Simulation summary

a-SiO2 (F coverage: 4.1 nm⁻²), reaction MoOCl4 → MoOCl3* + Cl*, 1.45 nm² cell
functional: r²SCAN+rVV10
remark: one patch of a glass that a learned potential made; the slab has a lower form
atoms-in-molecules (AIM) charge of the reacting Si atom at the transition state: 3.25 e
atoms-in-molecules (AIM) charge of the reacting O atom at the transition state: -1.46 e
atoms-in-molecules (AIM) charge of the reacting Mo atom at the transition state: 2.42 e
atoms-in-molecules (AIM) charge of the reacting Cl atom at the transition state: -0.61 e

H-passivated 4H-SiC(0001) with one H atom per top-layer Si, reaction Si-H* + MoF6 → Si-F* + MoHF5, 0.98 nm² cell
functional: r²SCAN+rVV10
remark: on the hexagonally stacked one of this polytype's two terraces
atoms-in-molecules (AIM) charge of the reacting Si atom at the transition state: 2.85 e
atoms-in-molecules (AIM) charge of the reacting H atom at the transition state: -0.50 e
atoms-in-molecules (AIM) charge of the reacting Mo atom at the transition state: 3.07 e
atoms-in-molecules (AIM) charge of the reacting F atom at the transition state: -0.73 e

amorphous Si3N4 with 4.3 F and 4.3 NH per nm², reaction F* + Hf(MeCp)2Me(OMe) → OMe* + Hf(MeCp)2MeF (Hf(MeCp)2Me(OMe) = methoxo(methyl)bis(methylcyclopentadienyl)hafnium), 1.16 nm² cell
functional: r²SCAN+rVV10
remark: one patch of a glass that a learned potential made; the slab has a lower form
atoms-in-molecules (AIM) charge of the reacting Si atom at the transition state: 3.19 e
atoms-in-molecules (AIM) charge of the reacting F atom at the transition state: -0.77 e
atoms-in-molecules (AIM) charge of the reacting Hf atom at the transition state: 2.30 e
atoms-in-molecules (AIM) charge of the reacting O atom at the transition state: -1.40 e

amorphous Al2O3 with 7.2 OH per nm², reaction O-[C3H9Si]* + WF6 → O-WF5* + [C3H9Si]F at a full inhibitor layer of (dimethylamino)trimethylsilane (bound by SiMe3(NMe2) + H* → SiC3H9* + C2H7N; 2.7 per nm²), less one molecule per cell,, 1.11 nm² cell
functional: r²SCAN+rVV10
remark: one patch of a glass that a learned potential made; the slab has a lower form
atoms-in-molecules (AIM) charge of the reacting Si atom at the transition state: 3.00 e